Simulation summary

Al(EtCp)(CH3)2 adsorbed on Al-terminated NiAl(100) by detailed balance with unit sticking on rev-vdW-DF2 (remark: this method missed its lab check on binding energies; an adsorbate's ring lies on the surface, and has nearly left its metal) -> log10(k_des/s⁻¹) at 200 °C -10.1, log10(k_des/s⁻¹) at 300 °C -4.7, log10(k_des/s⁻¹) at 400 °C -1.0
amorphous HfO2/amorphous InGa3Zn2O8 heterostructure, O atom (bonded to 2 Ga at 1.86 to 1.93 Å and 1 Hf at 2.09 Å; 2.9 Å from the defect's centre; 0.7 Å into the amorphous InGa3Zn2O8 from the interface) at a Ga vacancy with added 2 H (charge -1; 2.9 Å into the amorphous InGa3Zn2O8 from the interface) in a stack by r2SCAN ΔSCF on HSE06 geometries (remark: atoms' shifts narrowly missed their lab check; one small model of the interface; includes a wider rearrangement of the stack) -> oxygen 1s binding energy minus its average over the interior of the amorphous InGa3Zn2O8 lacking the defect -0.05 eV
amorphous TiSi2O6, one NO molecule, at one cell's bottleneck, in a ring of 3 Ti, 4 Si and 7 O atoms, centred 1.97 Å from the nearest atom of the undisturbed glass, closest contact N to O 2.40 Å by r2SCAN+rVV10 (remark: a learned potential made the glass; the search can miss sites where the gas takes an electron or reacts) -> hopping distance for the barrier crossing 5.0 Å, maximum displacement of any glass atom between the initial and final states of the hop 0.1 Å, single-hop migration barrier from the shallower site (coarser settings) 0.65 eV, single-hop migration barrier from the deeper site (coarser settings) 0.88 eV
near-interface Ga dangling bond (three N neighbours) with an extra F, Si3N4 on polar-face Al0.25Ga0.75N, depth 0.6 Å in Al0.25Ga0.75N from interface 1 between metal-polar (0001) Al0.25Ga0.75N and Si3N4 by DFT-HSE06 (remark: one site in one model; a metastable level; the glass itself may hold the carrier; a lower structure may be missing; the passivant also bonds to other atoms; involves a charge at which the stack's own anions bond to each other; the carrier is trapped on other atoms nearby; this method missed its lab check) -> Fermi level position above the Al0.25Ga0.75N VBM where the stable charge state changes between +2 and +1 0.61 eV
one additional O atom incorporated in an amorphous Ta50Si20N30 matrix, energetically most favourable site in one cell, with tantalum neighbours 2.09, 2.11, 2.15 and 2.20 Å away, ZPVE omitted by RPBE on rescaled r2SCAN geometries (remark: not checked against measurements; the glass itself settled at a site, which makes this unsure; a site's energy may be too low, if the glass itself settled; a most stable site has a host atom moved to another place, and a lower one may have been missed; a learned potential made the glass) -> absorption energy per atom at the most stable site relative to triplet-state O2 gas -3.11 eV
orthorhombic TiSi (titanium monosilicide) (Pnma, no. 62), site-exchange disorder, long-range order parameter S = 0.90 (S = 1 fully ordered, S = 0 fully random), ferromagnetic starting moments by DFT-PBEsol (remark: relaxed without spin) -> approx. Ti share of PDOS(EF) 94 %, approx. Si share of PDOS(EF) 6 %
bcc W Σ5 (310)[001] symmetrical tilt grain boundary containing H, at interstitial sites, 3.15 atoms nm⁻² of solute by r2SCAN + Landauer transport (remark: this method missed its lab check on pure metals' clean boundaries; may not be converged) -> excess specific resistance relative to the clean boundary -0.040 fΩ m², resistance-area product 1.09 fΩ m², electron reflection coefficient R (mean) 48.8 %, Landauer conductance divided by cross-sectional area 0.4461 ×10¹⁵ S/m²
a-In-Zn-O (cation ratio In:Zn = 2:1), H atom (neighbours In at 1.97 Å (which has 5 O), In at 2.07 Å (4 O), In at 2.24 Å (3 O); nearest O at 2.53 and 2.64 Å) at an O vacancy holding one H (charge -1; as H on metal; the missing O was bonded to 3 In; nearest metals In at 1.7 Å, In at 2.3 Å, In at 2.5 Å, In at 3.0 Å and In at 3.0 Å) by LAK on r2SCAN geometries (remark: such values missed their lab check, which had only other elements; a learned potential made the glass; the structure isn't a minimum in HSE06; it may ionize in a larger cell; metals trap two of the electrons, and in HSE06 such forms are almost never as stable as charge +1; the sign means little, as η is near 1) -> ²H QCC (C_Q) 0.028 MHz, electric field gradient asymmetry parameter 0.95
SiHCl2 adsorbed on Si-terminated IrSi(011) (axes b < a < c) precovered with 19.1 Ir per nm², 1.57 nm² cell by r2SCAN+rVV10//rev-vdW-DF2 (remark: the same calculation in rev-vdW-DF2 missed its lab check on clean surfaces; an adsorbed state may be short-lived) -> formation energy E_f with respect to gaseous HCl, SiH4 and H2 -3.89 eV
wurtzite ZnO (P63mc), S on O's site next to S on O's site, in its lowest form at each charge by DFT-r2SCAN (remark: not checked against measurements) -> relaxation volume at charge +2, Fermi level at the top of the valence band 28.6 Å^3, Ω_rel for q = +2 with EF at the conduction-band minimum 31.9 Å^3, dE_f/dε_∥ ((001) biaxial strain, tension positive, charge state +2, EF = E_VBM) -196 meV/%, dE_f/dε for uniaxial stress ∥ [100] (ε > 0 in tension, q = +2, EF = E_VBM, min. over orientations) -90 meV/%, max. dE_f/dε over orientations (uniaxial stress ∥ [100], tensile ε > 0, q = +2, EF = E_VBM) 25 meV/%
Hf0.5Zr0.5O2 (polar orthorhombic Pca2₁) doped with Y on 12.5% of the cation sublattice and charge-balanced by vacancies on 3.12% of O sites, (111) film, +2% biaxial strain, Hf14Zr14Y4O62 SQS cell, homogeneous polarization switching via Pbcm with O crossing the cation planes by DFT-r2SCAN (remark: the same calculation in r2SCAN+rVV10 missed its lab check; the polar phase is strongly distorted; real films switch at far lower fields) -> intrinsic coercive field from max. dE/dP along the path, forward switching 22.4 MV/cm, intrinsic Ec from the steepest slope of the path (backward) 24.3 MV/cm
Al3O3N with an amorphous structure, reaction Al-N + NH3 → Al-NH2 + H-N of one molecule with one Al-N bond, scission of one typical 1.92 Å bond, first shell of attacked Al: 2 O + 2 N, of departing N: 4 Al, Al–N–Al angles involving this bond 100°, 101° and 113° by r2SCAN+rVV10 (remark: barely checked against measurements; a learned potential made the glass; other bonds change too; probably about 0.2 eV too low, to judge by coupled cluster on molecules; the search is unsure in glasses with a metal; includes a lasting rearrangement of the glass) -> TS energy (relative to the isolated molecule and bare glass) 3.43 eV
trigonal Pd2Al3 (P-3m1, no. 164), O at a vacancy of Pd near Pd on Al's site, replacing one 1a Al atom by DFT-r2SCAN (remark: not checked against measurements; probably only metastable against splitting into two defects) -> formation energy referenced to interstitial O beside a vacancy on the 1an Al site -0.47 eV
vapor-phase SiF2 insertion into a bond of MoOCl3 producing MoO(SiClF2)Cl2 by CCSD(T)//ωB97X-D3(BJ) (remark: the same calculation in ωB97M-V missed its lab check on activation energies; its basis overbinds saddles with such heavy atoms, so the barrier is probably too low) -> H(TS) − H(separated reactants) at 298 K, doublet path, step 2 of 2 -112.8 kJ/mol
F-43m phase of BAs with Te-for-As substitution at 3.12% of the As positions (doping level 1.1×10²¹ cm⁻³), without spin-orbit coupling, periodic arrangement of neutral dopant atoms, undoped bulk r2SCAN cell dimensions by HSE06 on r2SCAN geometries (remark: not checked against measurements) -> no. of mobile electrons per dopant atom 1, calculated Eg (undoped host) 1.820 eV
gas-phase dissociative ionization e⁻ + Mo(C2Me2)(CO)5 → Mo(CO)5 + MeC≡CMe⁺ + 2 e⁻, C2Me2: 2-butyne by B2GP-PLYP-D3(BJ)//ωB97X-D3(BJ) (remark: not checked against measurements) -> 0 K thermochemical threshold energy 10.57 eV